formula	system	theory	result
first intermediate in the aqueous cleavage of the Sn-N bond of Sn(OH)3-NHSn(OH)3 (a cluster model of the oxidised surface of a nitride of Sn) by HF2⁻	3 further explicit waters, etchant at 1 mol/L, a path on which the metal first binds the new group; at this point: with the bond whole and a new group other than water on the metal	ωB97M-V/SMD//B3LYP-D4	Sn-N Wiberg bond order (bond to the leaving group) 0.46; intrinsic atomic orbital charge on the central Sn 1.96 e; intrinsic atomic orbital charge on the leaving N -0.96 e; Sn-F Wiberg bond order (new bond) 0.44
intermediate in the aqueous cleavage of the Sn-N bond of Sn(OH)3-NHSn(OH)3 (a cluster model of the oxidised surface of a nitride of Sn) by HF with H3O⁺	3 further explicit waters, etchant at 1 mol/L, its parts already together, a path on which the metal first binds the new group; at this point: with the bond whole and a new group other than water on the metal	ωB97M-V/SMD//B3LYP-D4	Sn-N Wiberg bond order (bond to the leaving group) 0.50; intrinsic atomic orbital charge on the central Sn 1.99 e; intrinsic atomic orbital charge on the leaving N -0.94 e; Sn-F Wiberg bond order (new bond) 0.47
intermediate in the aqueous cleavage of the Sn-N bond of Sn(OH)3-NHSn(OH)3 (a cluster model of the oxidised surface of a nitride of Sn) by H2O2 (keeping its O-O bond)	3 further explicit waters, etchant at 1 mol/L, a path on which the metal first binds the new group; at this point: with the bond whole and a new group other than water on the metal	ωB97M-V/SMD//B3LYP-D4	Sn-N Wiberg bond order (bond to the leaving group) 0.41; intrinsic atomic orbital charge on the central Sn 1.91 e; intrinsic atomic orbital charge on the leaving N -0.95 e
second intermediate in the aqueous cleavage of the Sn-N bond of Sn(OH)3-NHSn(OH)3 (a cluster model of the oxidised surface of a nitride of Sn) by HF2⁻	3 further explicit waters, etchant at 1 mol/L, a path on which the metal first binds the new group; at this point: with the bond whole and a new group other than water on the metal	ωB97M-V/SMD//B3LYP-D4	Sn-N Wiberg bond order (bond to the leaving group) 0.44; intrinsic atomic orbital charge on the central Sn 2.00 e; intrinsic atomic orbital charge on the leaving N -0.96 e